| Formula | Space group | System | Method | Remark | Result |
|---|---|---|---|---|---|
| Ba1 In1 P1 | Pnma | - | HSE06 | doubtful: it includes the strain energy of another functional's geometry | heat of formation -0.87 eV per atom |
| C4 Cu1 N4 Ni1 | - | neutral V$_\text{C}$ center in a sheet, 20-atom simulation cell | HSE06 | - | calculated E$_{gap}$ (HOMO-LUMO) 1.966 eV; total spin moment per cell 2 Bohr magnetons; maximum local spin moment 0.719 Bohr magnetons |
| Co7 Si1 | Fm-3m | Sb$_\text{Si}$ center, 1 of 4 replaced | HSE06 | doubtful | total spin moment per cell 45.87 Bohr magnetons |
| Hg1 In4 P4 S1 | R3m | As$_\text{S}$ center, 1 of 4 replaced | r2SCAN | doubtful: the moment doesn't fit the electron count, so bands are partly filled on this k-mesh | total spin moment per cell 0.553 Bohr magnetons; maximum local spin moment 0.149 Bohr magnetons |
| Mg3 Mn1 N3 | Cmcm | C$_\text{N}$ center (6-fold site), 1 of 12 replaced | r2SCAN+rVV10 | - | total spin moment per cell 1 Bohr magnetons; maximum local spin moment 1.708 Bohr magnetons |
| Ga2 In1 N3 | Pmn2$_1$ | Cd$_\text{In}$ center, 1 of 4 replaced | r2SCAN | doubtful: the moment doesn't fit the electron count, so bands are partly filled on this k-mesh | total spin moment per cell 0.511 Bohr magnetons; maximum local spin moment 0.141 Bohr magnetons |
| thortveitite-type Sc$_2$Si$_2$O$_7$ | - | vanadium substituting for Sc, 1 of 8 replaced | HSE06 | - | calculated max. energy gap near E$_F$ 3.485 eV; calculated E$_{gap}$ (HOMO-LUMO) 3.485 eV; total spin moment per cell 2 Bohr magnetons; maximum local spin moment 1.698 Bohr magnetons |
| Hf1 Pd1 Zn2 (110) | F-43m | 4.4 Å thick film | SevenNet-0 (machine-learned potential) | - | surface energy per unit area 1.23 J/m^2 |
| Ba3 Cu1 Pd3 | C2/m | - | r2SCAN | - | unit cell dimension a 11.77 Å; cell parameter along the b axis 4.440 Å; lattice parameter c 15.95 Å; density ρ 6.716 g/cm3; nearest-neighbor distance averaged over all atoms 2.877 Å; lattice angle β of the conventional cell 109.3 degrees |
| Pd1 Rh4 Ti5 | P4/mmm | - | r2SCAN | - | mean atomic volume 14.9 A^3/atom |
| Cu1 H1 Li1 P1 S4 | P1 | - | PBEsol | - | elastic-constant Debye temperature T$_D$ 307.5 K |
| HfNbMn2 | Fm-3m | (110) surface, 8.7 Å film | optB88-vdW | - | electronic DOS in a window of about ±0.2 eV centered on the Fermi energy 1.008 states/eV per atom; spin polarisation near the Fermi level -38.81 %; maximum local spin moment 1.861 Bohr magnetons |
| Al1 B1 Nb4 (101) | P4/mcc | 3.9 Å thick film | HSE06 | - | workfunction 3.87 eV |
| CoPTe | P21/c | (110) surface, 12.2 Å film | PBEsol | - | nearest-neighbor distance averaged over all atoms 2.269 Å; height difference between the highest and lowest nuclei in the film 11.81 Å; shortest interatomic distance 2.051 Å |
| Cu1 Hf1 Pd1 (110) | I4mm | 9.5 Å thick film | HISS | - | calculated band gap 0.00 eV |
| Al2 Nb1 Rh1 | - | slab model of the (110) surface, around 8 Å in thickness, indices relative to the ordered structure's axes, outermost Al exchanged for Ru | vdW-DF3-opt1 | - | electronic DOS in a window of about ±0.2 eV centered on the Fermi energy 0.853 states/eV per atom |